Calculated properties

## (100) CdSbP surface in C2, monoclinic, thickness t = 6.6 Å
PET-OMAD-S (machine-learned potential) results
specific surface energy: 0.59 J/m²

## RbKBa4Bi2O10 in C2/m
r2SCAN+D4 results
maximum phonon frequency at Γ (simulation cell): 634.3 cm⁻¹
mixing energy relative to KBa2BiO5 and RbBa2BiO5 in the Immm structure: -0.046 meV atom⁻¹

## La8GeSe7 in I4/mmm
SG4 results
electronic DOS in a window of about ±0.4 eV centered on the Fermi energy: 0.550 states/eV per atom

## BaWN3 in P1, triclinic, C_N center (site 5 of 6), 1 out of 18
AM05 results
total spin magnetic moment of the cell: 0.996 μB
largest on-site spin moment: 0.369 μB

## Cu2SbTe3 in Cc, monoclinic, Cd_Cu center (site 1 of 2), 1 out of 12
DFT (PBEsol) results
electronic DOS in a window of about ±0.4 eV centered on the Fermi energy: 0.435 states/eV per atom

## Sc5SiS5 in C2/m, monoclinic
r2SCAN+SOC results
electronic DOS in a window of about ±0.4 eV centered on the Fermi energy: 0.218 states/eV per atom

## CrNi7 in Fm-3m, cubic, C_i[0] center, supercell of 32 atoms
BEEF-vdW results
electronic DOS in a window of about ±0.4 eV centered on the Fermi energy: 1.455 states/eV per atom
spin polarization around the Fermi energy: -6.67 %
total spin magnetic moment of the cell: 17.01 μB
largest on-site spin moment: 2.082 μB

## ScInN2 in P3m1, Ca substituting for Sc (site 2 of 2), 1 in 8
DFT (r2SCAN) results
a: 3.567 angstrom
cell parameter along the c axis: 11.00 angstrom
mean dopant–neighbour distance over the 4 closest atoms: 2.290 angstrom
change in cell volume per atom: 2.041 %